Computed values

B-doped 4H-SiC (P6₃mc, 1.3×10²¹ cm⁻³, 2.78% of Si sites substituted), ordered neutral h-site dopants, 4 C neighbors, undoped-host lattice (r2SCAN), site sym. 3m, w/o SOC by TASK on r²SCAN geometries (remark: the same calculation in HSE06 missed its lab check; another form is close in energy, and other methods may prefer it) -> calculated E$_g$(charged) − E$_g$(neutral) for the undoped host with as many holes in jellium 0.035 eV, Drude effective mass of the pure host with as many valence-band holes on a homogeneous negative background 1.02 m_0, unscreened Drude plasma frequency of the pure host with equivalent jellium-compensated hole doping 1.35 eV